DFT results

Formula, Symmetry, System, Functional, Remark, Result, experimental value
Si₃Ge₅, "Cm, no. 8", -, Tersoff (force field), -, alloy formation energy referenced to the C2/m phases of silicon and germanium 0.541 meV/atom, -
alpha-Fe2O3, R-3c, -, r²SCAN, -, largest atomic spin magnetic moment 4.183 μ_B, "ordered moment 5 μB (α, corundum, for Fe, approximate, neutron diffraction)"
VMoN₂, "P6₃/mmc, no. 194", "neutral Va_N, 32-atom supercell", r²SCAN, -, D(E) averaged from about 0.4 eV below to about 0.4 eV above EF 0.469 states/eV per atom, -
MnFeNi₂, "Pmmm, no. 47", "(110) slab, 4.0 Å thick", GGA-PBEsol, not the ground state, total magnetic moment per atom 1.94 μB/atom, -
MgZnAsCl, "P3m1, no. 156", "sheet, 1 ML", HSE06, doubtful, E_vac − E_CBM 2.74 eV, -
B1 hafnium mononitride, -, "(001) slab, 6.8 Å thick", AM05, -, work function 2.09 eV, HfN (Fm-3m): work function 3.7 eV
BaHCl (barium hydride chloride), "P4/nmm, no. 129", "(100) slab, 10.9 Å thick", GGA-PBE, doubtful: it includes the strain energy of another functional's geometry, surface energy γ 0.42 J/m2, -
WC-type tungsten mononitride, -, "Sb_W, Sb doping level: 12.5%", GGA-PBE, -, a-axis length 2.868 Å; lattice constant c 3.245 Å; average bond length at the dopant site (6 nearest neighbors) 2.623 Å; volume change per atom 11.36 %, -
CsRbB₂C₁₄, "Imm2, no. 44", -, PW91, -, electron effective mass 0.10 m0, -
Hf₂CN, "P4/mmm, no. 123", -, SevenNet-0 (machine-learned potential), -, "G_VRH 129.8 GPa; Hill Young's modulus EH 333.0 GPa; mixing enthalpy with respect to Fm-3m HfC and Fm-3m HfN -58.03 meV/atom; Hill-averaged Poisson ratio 0.283; longitudinal sound velocity vl (polycrystalline) 5.712 km s⁻¹; speed of sound (shear waves, polycrystal) 3.143 km s⁻¹", -
AgCuAs₂S₂, "Pmn2₁, no. 31", -, GGA-PBEsol, -, heat of formation -0.12 eV atom⁻¹, -
CdMg₃ZnO₅, "Cm, no. 8", -, PBE+D4, doubtful: it includes the strain energy of another functional's geometry, mixing enthalpy with respect to Cm CdZn₄O₅ and Cm CdMg₄O₅ -14.35 meV/atom, -
Th₂Ga, "I4/mcm, no. 140", "Zn_Ga, sublattice concentration 1/8", GGA-PBEsol, -, substitution energy E_sub 0.75 eV, -
CdZrN₂, "R-3m, no. 166", "neutral Cd_Zr, 28-atom host supercell, chemical potentials taken from the elemental phases", GGA-PBE, doubtful: it includes the strain energy of another functional's geometry, formation energy 7.25 eV, -
Pa4S7O, P-43m, -, LDA, doubtful: it includes the strain energy of another functional's geometry, mixing enthalpy with respect to Fm-3m PaO₂ and Fm-3m PaS₂ 145.9 meV/atom, -
CoNi3Si8, Pm-3m, "Ge substituting for Si, 1 in 16", GGA-PBE, -, D(E) averaged from about 0.4 eV below to about 0.4 eV above EF 0.228 states/eV per atom, -
Ga2ScN3, P63mc, "As substituting for N (next to 3 Ga and 1 Sc), 1 in 24", HSE06+D3(BJ), -, calculated max. energy gap near EF 1.724 eV; calculated highest occupied to lowest unoccupied eigenvalue gap 1.724 eV, -
BaCa2S3, P-3m1, -, GGA-PBEsol, -, a-axis length 4.149 Å; lattice constant c 10.23 Å; mass density 3.416 g/cm^3; average distance from each atom to its closest neighbor 2.904 Å; shortest interatomic distance 2.865 Å, -
CoCuGeSi, "Pmc2₁, no. 26", "(010) slab, 5.7 Å thick", PET-OMat-S (machine-learned potential), -, surface energy γ 1.32 J/m2, -
BaZrO₃ (BZO), "I4/mcm, no. 140", "As_O (site 1 of 2), sublattice concentration 1/18", LDA, doubtful, cell spin magnetic moment 0.111 μ_B; largest atomic spin magnetic moment 0.038 μ_B, -
Y₂Sc₃AlIn₂N₈, "Pmm2, no. 25", -, PET-OMat-S (machine-learned potential), doubtful: the cell and its end members may not have kept one structure, mixing enthalpy with respect to Pmm2 Y₂Sc₃In₃N₈ and Pmm2 Y₂Sc₃Al₃N₈ 5.013 meV/atom, -
Zn₂Sc₃GaO₈, "R-3m, no. 166", -, GGA-PBE, -, atomic volume 11.8 Å3/atom, -
V₂SbTeS, "P2₁/m, no. 11", "(010) slab, 9.9 Å thick", GGA-PBEsol, -, D(E) averaged from about 0.2 eV below to about 0.2 eV above EF 0.696 states/eV per atom, -
W₂S₃Te, "Pmn2₁, no. 31", "sheet, 1 ML", PBE+D3(BJ), doubtful, VBM depth below vacuum 4.82 eV, -
Li₃Au, "Fm-3m, no. 225", "Mg_Li (next to 8 Li), sublattice concentration 1/24", r²SCAN, -, D(E) averaged from about 0.4 eV below to about 0.4 eV above EF 0.319 states/eV per atom, -
PbSnSTe, R3m, "(11-20) surface, 6.6 Å film", GGA-PBE, -, VBM depth below vacuum 4.44 eV, -
In5P2AsSb2, Cm, "(010) surface, 8.7 Å film", PBE+D3(BJ), doubtful: it includes the strain energy of another functional's geometry, surface energy γ 0.65 J/m2, -
AgHF₂ (silver hydrogen fluoride), "R-3m, no. 166", "(10-10) slab, 7.8 Å thick", GGA-PBE, -, E_vac − E_CBM 5.41 eV, -
AuCuSb2, P-3m1, "(10-10) surface, 11.3 Å film", GGA-PBEsol, -, calculated energy gap 0.00 eV, -
SnSSe, "P1, no. 1", "Ga_Sn (next to 5 S and 1 Se), sublattice concentration 1/8", PBE+D3(BJ), -, substitution energy E_sub 0.65 eV, -
face-centered cubic ruthenium metal, -, "(111) slab, 6.6 Å thick", EAM (force field), -, surface energy γ 2.67 J/m2, -
KRbAl₂Ge₂O₈, "P3, no. 143", -, MACE-MPA-0 (machine-learned potential), -, atomic volume 16.4 Å3/atom, -